First-principles data

formula, symmetry, case, functional, remark, result
CaSi, #63, Ca excess of 0.2 at.%, PBEsol + transition-state theory with r2SCAN vibrations, the same calculation in r2SCAN missed its lab check on diffusion in compounds; a lower path may exist, "Arrhenius activation energy of the a-axis mass-transport diffusion coefficient of complete formula units (not a tracer coefficient) at 300 °C 2.98 eV; log10 Da of whole formula units (Da in cm²/s, net transport along a, not tracer) at 100 °C -42.4; log10 Da of whole formula units (Da in cm²/s, net transport along a, not tracer) at 300 °C -28.3; log10 Da of whole formula units (Da in cm²/s, net transport along a, not tracer) at 400 °C -24.4"
nucleophilic attack by F⁻(aq) on the SiON model cluster SiF3-OSi(NH2)3 with rupture of the Si–O bond, -, "3 additional explicit water molecules, 1 M etchant, associative mechanism", ωB97M-V/SMD//B3LYP-D4, this method missed its lab check; the change with temperature is unreliable, "Gibbs energy of activation at 80 °C taken as the largest increase from the reactants or any preceding minimum 50.0 kJ mol⁻¹; log₁₀(k_TST/s⁻¹) per bond (80 °C, [etchant] = 1 M) 5.5"
the gas-phase dissociative electron attachment e⁻ + As(OH)3 → As(OH)2 + OH⁻, -, -, r2SCAN-D4//ωB97X-D3(BJ), not checked against measurements, minimum energy thermochemically required for the reaction at 0 K 2.17 eV
"F⁻ formation from gaseous ZrF(OH)3 by electron-induced ion-pair dissociation, leaving Zr(OH)3⁺", -, -, CCSD(T)//ωB97X-D3(BJ), not checked against measurements, minimum energy thermochemically required for the reaction at 0 K 9.76 eV
polar o-HfO2 with 12.5% of the cations replaced by Ti, -, "(001) layer biaxially strained by -2%, one Hf28Ti4O64 quasirandom cell, no configurational averaging", r2SCAN+rVV10, -, calculated density 10.192 g/cm^3; effective polar phonon frequency 319 cm^-1
bare rutile TiO2(110), -, "reaction Ti* + 4 CH3OH(g) → Ti vacancy holding 4 H + Ti(OCH3)4(g) at a top Ti atom (originally bonded to 5 O), 1.15 nm² cell", RPBE//r2SCAN+rVV10, r2SCAN+rVV10 missed its lab check on which materials etch; sensitive to the slab's thickness, overall reaction energy per atom removed -0.52 eV
amorphous InGaZnO4 cooled from the melt at 270 K/ps, -, "O atom (bonded to 1 Ga and 2 Zn; to 1 Ga and 3 Zn without the defect; 1.86 Å from the defect) at interstitial H (charge +1; as a hydroxyl; nearest metals Zn at 2.2 Å, Ga at 2.4 Å, Zn at 2.6 Å, Zn at 2.7 Å and In at 2.7 Å)", r2SCAN, "not checked against measurements; a learned potential made the glass; without the cell's charged background, about 0.2 eV higher per unit of positive charge; with the core hole its sign may differ", O 1s BE shift (initial state only) vs. mean O BE of the defect-free film -0.48 eV; initial-state O 1s core-level binding energy shift relative to the same atom in the defect-free structure 0.20 eV
non-crystalline SiO2 with 4.1 surface OH groups per square nanometer, -, "reaction O-[C4H12NSi]* + Hf(NMe2)4 → O-Hf(NMe2)3* + [C4H12NSi]NMe2 (Hf(NMe2)4 = tetrakis(dimethylamido)hafnium) at a full inhibitor layer of bis(dimethylamino)dimethylsilane (bound by SiMe2(NMe2)2 + H* → SiC4H12N* + C2H7N; 2.1 per nm²), in-plane cell area 1.45 nm²", r2SCAN+rVV10, one patch of a glass that a learned potential made; the slab has a lower form, Bader charge on the reacting O atom in the transition state -1.68 e; Bader charge on the reacting Si atom in the transition state 3.04 e; Bader charge on the reacting Hf atom in the transition state 2.44 e; Bader charge on the reacting N atom in the transition state -1.25 e
gaseous Rh(EtCp)(CO)2, -, name: dicarbonyl(ethylcyclopentadienyl)rhodium, ωB97M-V//ωB97X-D3(BJ), -, C 2p character of the orbital vacated on vertical ionization 60 %; Rh 4d character of the orbital vacated on vertical ionization 28 %; O 2p character of the orbital vacated on vertical ionization 9 %; RMS radius of the orbital vacated by vertical ionization 2.1 angstrom
amorphous In-Ga-Zn-O (In:Ga:Zn = 2:1:1), -, "Zn atom (neighbours O at 1.92, 1.94 and 2.04 Å; nearest metal Ga at 2.62 Å; 4.61 Å from the defect) at an O vacancy holding one H (charge 0; as H on metal; the missing O was bonded to 3 In and 1 Ga; nearest metals In at 1.8 Å, In at 2.4 Å, Ga at 2.5 Å, In at 3.5 Å and In at 3.6 Å)", HSE06 on r2SCAN geometries, not checked against measurements; a learned potential made the glass; the isotropic part lacks core polarization; this form is never the stable one in HSE06, Fermi contact term a_iso for ⁶⁷Zn 275 MHz; smallest-magnitude principal value of the ⁶⁷Zn hyperfine tensor 260 MHz; zinc-67 principal hyperfine parameter A of intermediate magnitude 264 MHz; largest-magnitude ⁶⁷Zn A-tensor principal component 302 MHz
bare a-HfO2, -, "ligand transfer O* + Hacnac → O-H* + acnac* (acnac = 4-iminopent-2-en-2-olate), which hands acnac to a top Hf atom (originally bonded to 5 O), 1.19 nm² slab cell", r2SCAN+rVV10, one patch of a glass that a learned potential made, ZPVE correction to the activation barrier from the adsorbed state -0.13 eV; ZPVE correction to the saddle-point energy relative to isolated reactants -0.09 eV; zero-point energy contribution to the adsorption energy prior to reaction 0.04 eV; ΔZPE of reaction (separated reactants → product) -0.03 eV
wurtzite GaN alloyed with Lu at 33.3% of the cation sites, -, "(0001) layer biaxially strained by -3%, one Ga32Lu16N48 quasirandom cell, no configurational averaging", r2SCAN+rVV10, -, "cell volume per cation 24.92 Å^3; axial ratio 1.665; average internal cell parameter u, in units of c 0.3744; half the trace of the in-plane stress tensor (tensile positive) -8.6 GPa"